Q: What does PBEsol give for intermetallic Ni3AgIn4 in Im-3m, #229 (+1.5% [001]/[110] shear strain)?
A: The density of states within about 0.2 eV of the Fermi level is 0.375 states/eV per atom, the energy relative to the unstrained cell is 0.511 meV/atom and the shear stress is 0.743 GPa.

Task: estimate the PBEsol result for BeMgGe2P4 in I-4.
Answer: hole mass (harmonic mean over directions) 0.286 m_e

Q: What does LAK give for HfY4Ge3O14 in R-3m, #166 (remark: doubtful: it includes the strain energy of another functional's geometry)?
A: The energy of formation is -3.19 eV per atom.

Q: What does vdW-DF3-opt2 give for HgTlSbBr6 in P312, #149?
A: The mean electron mass is 0.89 electron masses.

Task: estimate the HSE12 result for Mn2Fe5In in I4/mmm (on the lattice of Mn2Fe5Al) (remark: doubtful: the cell isn't fully relaxed).
Answer: net moment 2.78 μB per atom

Q: What does PET-OMAD-S (machine-learned potential) give for the tantalum germanide Ta3Ge in I-4, #82?
A: The volume is 17.0 Å³ per atom.

Task: estimate the PET-MAD-S 1.6 (machine-learned potential) result for Sc4SeS4 in C2/m, #12.
Answer: bulk modulus 68 GPa

Task: estimate the LDA result for Sc2SbSe in R-3m, #166.
Answer: energy of formation -1.40 eV per atom

Task: estimate the r2SCAN result for Hf3TiPt6 in Amm2 (+1% biaxial strain in the (001) plane).
Answer: density of states within about 0.2 eV of the Fermi level 0.469 states/eV per atom, energy relative to the unstrained cell 3.682 meV/atom and mean in-plane stress, positive in tension 3.507 GPa

Task: estimate the PBEsol result for the potassium indium iodide KInI3 in R3, #146.
Answer: lowest optical phonon at the zone centre (negative if imaginary) 25.38 cm⁻¹

Task: estimate the r2SCAN result for In4B3P7 in Imm2 (at 12 GPa).
Answer: lattice constant a 3.507 Å, lattice constant b 24.84 Å, lattice constant c 5.415 Å, density 4.988 g/cm³, mean distance to the nearest neighbour 2.102 Å and shortest distance from P to its first shell of neighbours 1.935 Å

Q: What does r2SCAN give for the manganese tin germanide Mn16SnGe in C2/m, #12?
A: The volume is 11.2 Å³ per atom.

Task: estimate the HSE06 result for the strontium rhodium cadmium nitride Sr2RhCdN in P4/mmm, #123 (same cell size and shape as Sr2RhZnN).
Answer: density of states within about 0.2 eV of the Fermi level 0.236 states/eV per atom

Q: What does HSE06 give for AlB3As4 in R3m, #160 (+2% strain applied along the [1-100] axis)?
A: The calculated smallest direct gap is 1.454 eV, the energy relative to the unstrained cell is 4.415 meV/atom and the uniaxial stress, positive in tension is 4.483 GPa.

Q: What does WC give for MoGa in Pm-3m (remark: doubtful: it includes the strain energy of another functional's geometry)?
A: The energy relative to the I41/amd structure is 23.66 meV/atom.

Q: What does SCAN+rVV10 give for the calcium indium fluoride CaInF6 in Fm-3m, #225?
A: The energy of formation is -2.80 eV per atom.

Task: estimate the SOGGA result for the cesium manganese iron chloride CsMnFeCl6 in P-31c, #163 (remark: not the ground state; doubtful: the smearing may have much effect on the result).
Answer: largest spin moment on one atom 4.327 μB

Q: What does r2SCAN give for Ge5S2SeTe2 in I4mm, #107?
A: The mean electron mass is 0.17 electron masses.

Q: What does optPBE-vdW give for Bi3SbTe3 in P21/m?
A: The calculated smallest direct gap is 0.628 eV.

Q: What does r²SCAN+rVV10 give for Nb4Ni3Rh in Pmmm?
A: The energy of formation is -0.22 eV per atom.

Task: estimate the HSE06+D3 result for Al6Te2Se3S in P3m1, #156 (biaxially strained by -1% in the (0001) plane).
Answer: volume 26.3 Å³ per atom

Task: estimate the PET-OMat-S (machine-learned potential) result for the cesium iridium sulfide CsIrS2 in P6_3/mmc, #194.
Answer: volume 22.7 Å³ per atom

Q: What does OFR2 give for intermetallic Ru2In3Pb in Pmna, #53?
A: The density of states within about 0.4 eV of the Fermi level is 0.591 states/eV per atom.

Task: estimate the revTPSS result for the strontium ruthenium iron oxide SrRuFeO6 in P312, #149.
Answer: net moment 0.50 μB per atom